- second transition state in the aqueous oxidation of the Ge-Si bond of GeH2(OH)-SiH3 (a cluster model of SiGe) by H2O2 with NH3, 3 further explicit waters, etchant at 1 mol/L, its parts already together, multistep oxidation; at this point: Ge-O forms, Ge-Si breaks, O-O breaks and 2 H transfers: B3LYP-D4/C-PCM distance between the central Ge and the leaving Si 2.732 Å, imaginary-mode frequency νi (magnitude) 414 cm^-1, interatomic distance r(Ge-O) for the developing bond 2.611 Å, angle between the forming bond and the leaving-group bond 38 °
- reaction intermediate for Ge–Si bond cleavage by F⁻ in Ge(OH)F2-SiH3 (SiGe cluster model) in aqueous solution, 3 further explicit waters, etchant at 1 mol/L, associative path; at this point: adduct: B3LYP-D4/C-PCM distance between the central Ge and the leaving Si 2.390 Å
- intermediate in the aqueous cleavage of the Ge-Si bond of GeH2-Si on an edge of a ten-atom cage cut from silicon and capped with H, as on a (100) face, with Si elsewhere (a cluster model of SiGe) by OH⁻, 3 further explicit waters, etchant at 1 mol/L, direct path with no adduct; at this point: with the bond broken and a new group on the center: B3LYP-D4/C-PCM distance between the central Ge and the leaving Si 3.051 Å, interatomic distance between Ge and O in the new bond 1.930 Å, angle subtended at the central atom by the added group and the leaving group 171 °
- first-order saddle point for water cleavage of the Ge-Si bond of Ge(SiH3)(OH)2-SiH3 (a cluster model of SiGe) in the aqueous phase, no further explicit waters, etchant at 1 mol/L, direct path with no adduct; at this point: Ge-O forms, Ge-Si breaks and H transfer: B3LYP-D4/C-PCM distance between the central Ge and the leaving Si 3.269 Å, imaginary-mode frequency νi (magnitude) 174 cm^-1, interatomic distance r(Ge-O) for the developing bond 1.991 Å, angle between the forming bond and the leaving-group bond 71 °